Simulation summary

r2SCAN meta-GGA predicts that mercury incorporated on the aluminum sublattice in In₅AlP₄As₂ (Pm) (1 in 4) has a substitution energy of 2.29 eV.
r2SCAN meta-GGA gives calcium incorporated on the strontium sublattice in SrZn₂Al₆ (P4/mmm) (1 in 4) a substitution energy of -0.14 eV.
PET-OMat-S (machine-learned potential) gives Se substituting for S in ZrPS (C2/m) (1 in 10) a substitution energy of 0.53 eV.
r2SCAN meta-GGA predicts that zirconium incorporated on the yttrium sublattice in Y₂Pt₉Sb (P4/mmm) (1 in 4) has a substitution energy of -0.23 eV.
PET-MAD-S 1.6 (machine-learned potential) gives Cu substituting for Cd (site 3 of 4) in Cd4Zn2Se3Te3 (P3m1) (1 in 12) a substitution energy of 1.08 eV.
optB86b-vdW gives phosphorus incorporated on the arsenic sublattice in CaNi₂SiAs (I4mm) (1 in 5) (remark: doubtful: it includes the strain energy of another functional's geometry) a substitution energy of -0.55 eV.
optPBE-vdW predicts that lead incorporated on the magnesium sublattice (13-fold site) in Mg₆PtGa₂ (P31m) (1 in 36) (remark: doubtful: it includes the strain energy of another functional's geometry) has a substitution energy of 0.47 eV.
r2SCAN+D3(BJ)-ATM gives indium incorporated on the zinc sublattice (site 1 of 4) in Mg₃HgZn₄Te₈ (P3m1) (1 in 12) (remark: doubtful) a substitution energy of 0.96 eV.
PET-OMat-S (machine-learned potential) predicts that gold incorporated on the magnesium sublattice (site 2 of 2) in Mg₂Cd₄SeTe₅ (Pmm2) (1 in 4) has a substitution energy of 2.12 eV.
PET-OMat-S (machine-learned potential) gives silicon incorporated on the germanium sublattice in LaCu₃Ge₂ (P6₃/mmc) (1 in 12) a substitution energy of -0.03 eV.
r2SCAN meta-GGA gives arsenic incorporated on the tin sublattice in 4H-SnS₂ (1 in 8) (remark: doubtful: it includes the strain energy of another functional's geometry) a substitution energy of 1.92 eV.
SevenNet-l3i5 (machine-learned potential) predicts that Si substituting for Sn in Ruddlesden-Popper Ba2SnO4 (I4/mmm) (1 in 5) has a substitution energy of -1.82 eV.